First-principles data

- rhombohedral Mg4IrAu2 (R-3m): r2SCAN R(450 nm) 66 %, R(550 nm) 61 %, R(633 nm) 56 %, R(650 nm) 56 %
- Ca2Ni4GaSi3 (P-4m2): r2SCAN R(450 nm) 49 %, R(550 nm) 59 %, R(633 nm) 57 %, R(650 nm) 59 %
- monoclinic Ca2Mg3Ag2 (C2/m): r2SCAN R(450 nm) 73 %, R(550 nm) 77 %, R(633 nm) 76 %, R(650 nm) 77 %
- hexagonal SrCaNi4Ge2 (P-6m2): r2SCAN R(450 nm) 48 %, R(550 nm) 42 %, R(633 nm) 50 %, R(650 nm) 52 %